Relaxed structures from a DFT study of Y on Al's site next to interstitial N in AlN (P63mc)

They can include metastable forms, forms that only their symmetry keeps from distorting, and reference structures, such as a clean host or a free molecule. Many lattices were held, and may come from another functional. Learned potentials proposed many of the starting structures, and made any amorphous part.

A supercell with the defect (79 Al, 81 N and 1 Y atoms, charge +3), relaxed in r2SCAN:
161
Lattice="-12.4285 0 0 6.2142 -5.3817 9.9579 -1.5536 13.4542 0" pbc="T T T"
Al -9.328 1.791 0.009
Al -3.11 1.798 0.014
Al -10.871 4.493 0.033
Al -7.776 4.468 0.009
Al -1.544 4.464 0.005
Al -12.413 7.167 0.007
Al -9.324 7.173 0.009
Al -10.867 9.867 -0.001
Al -9.338 12.568 0.006
Al -6.313 12.622 0.075
Al -2.997 12.631 0.074
N -4.537 10.945 1.228
N -4.244 9.72 1.282
N -6.208 6.983 1.81
N -7.911 9.996 1.818
N -10.875 -0.892 1.892
N -7.803 -0.854 1.895
N -9.335 1.8 1.91
N -6.244 1.833 1.886
N -3.106 1.79 1.916
N 0.033 1.843 1.899
N -4.641 4.446 1.883
N -7.79 4.46 1.908
N -1.548 4.473 1.909
N -9.322 7.193 1.939
N -3.103 7.156 1.866
N 0.008 7.177 1.94
N -10.896 9.886 1.894
N -1.531 9.889 1.868
N -4.751 -0.772 1.957
N -1.455 -0.756 1.955
N -10.867 4.516 1.96
Y -6.1 9.03 2.42
Al -10.873 0.897 2.483
Al -7.78 0.921 2.484
Al -4.719 1.013 2.527
Al -1.499 1.02 2.524
Al -9.323 3.575 2.495
Al -6.22 3.604 2.479
Al -3.102 3.585 2.494
Al 0.01 3.61 2.498
Al -7.775 6.237 2.471
Al -4.646 6.208 2.473
Al -10.866 6.293 2.529
Al -1.55 6.252 2.474
Al -2.917 8.875 2.506
Al -9.355 9.011 2.478
Al 0.022 8.988 2.478
Al -10.881 11.678 2.488
Al -7.842 11.731 2.524
Al -1.52 11.683 2.517
Al -3.105 -1.274 2.636
N -9.321 -1.791 4.387
N -6.219 -1.792 4.409
N -3.117 -1.782 4.39
N -0.004 -1.794 4.399
N -7.749 0.887 4.376
N -4.66 0.908 4.409
N -1.565 0.903 4.405
N 1.544 0.885 4.379
N -9.307 3.571 4.418
N -6.2 3.584 4.372
N -3.109 3.587 4.387
N -0.011 3.579 4.418
N -7.74 6.287 4.367
N -4.667 6.28 4.372
N -1.584 6.285 4.37
N -9.315 9 4.379
N -3.139 8.988 4.352
N -0.016 8.993 4.373
N 1.557 6.267 4.591
N -6.214 8.981 4.591
Al -9.309 1.743 4.94
Al 1.557 4.39 4.947
Al -7.73 4.492 4.942
Al -9.23 7.231 4.933
Al -0.085 7.225 4.932
Al -7.775 -0.895 4.992
Al -4.696 -0.877 5.024
Al -1.531 -0.886 5.013
Al 1.559 -0.905 4.983
Al -6.22 1.801 4.991
Al -3.115 1.804 4.999
Al -0.001 1.767 4.981
Al -4.66 4.482 4.975
Al -1.579 4.491 4.97
Al -6.2 7.159 5.035
Al -3.137 7.173 4.981
Al -1.56 9.885 4.994
Al 1.55 9.88 4.98
Al -7.784 9.893 5.051
Al -4.653 9.891 5.067
N 3.125 1.726 6.818
N -7.714 4.502 6.823
Al 1.558 6.296 6.799
N -6.23 -3.581 6.932
N -3.091 -3.572 6.928
N -0.004 -3.598 6.88
N 3.104 -3.602 6.876
N -7.762 -0.915 6.885
N -4.66 -0.898 6.902
N -1.561 -0.912 6.887
N 1.553 -0.922 6.873
N -6.212 1.791 6.886
N -3.111 1.791 6.886
N -0.007 1.757 6.87
N -4.653 4.489 6.868
N -1.577 4.498 6.866
N -9.287 7.19 6.86
N -6.21 7.159 6.918
N -3.114 7.188 6.87
N -0.027 7.189 6.851
N 1.564 4.446 7.037
Al 3.251 3.497 7.316
Al 1.567 0.866 7.437
Al -0.105 3.524 7.412
Al -6.213 -1.79 7.501
Al -3.112 -1.786 7.513
Al -0.001 -1.8 7.472
Al 3.111 -1.805 7.469
Al -7.747 0.866 7.469
Al -4.661 0.897 7.489
Al -1.576 0.873 7.469
Al -6.186 3.582 7.463
Al -3.129 3.579 7.462
Al -7.757 6.267 7.472
Al -4.655 6.272 7.478
Al -1.568 6.291 7.457
Al -6.214 8.968 7.469
Al -3.105 8.971 7.496
Al 0 8.978 7.471
Al 3.099 8.979 7.485
N 3.272 3.477 9.171
Al 1.639 4.281 9.245
N 1.579 0.88 9.328
N -0.046 3.535 9.335
N -1.546 6.302 9.346
N -4.663 -4.494 9.375
N -1.552 -4.483 9.381
N 1.562 -4.491 9.368
N 4.652 -4.49 9.379
N -6.2 -1.791 9.394
N -3.119 -1.796 9.401
N 0 -1.791 9.365
N 3.117 -1.809 9.367
N -4.654 0.894 9.391
N -1.581 0.87 9.357
N 4.694 0.864 9.373
N -6.185 3.578 9.365
N -3.116 3.577 9.354
N -7.785 6.267 9.373
N -4.653 6.272 9.369
Al 1.564 -0.913 9.944
Al -0.007 1.703 9.897
Al 3.142 1.746 9.907
Al -1.602 4.509 9.903
Al 4.695 4.46 9.913
N 1.538 6.103 9.892
Al -6.195 -3.574 9.956
Al -0.011 -3.573 9.956
Al -6.198 7.172 9.954
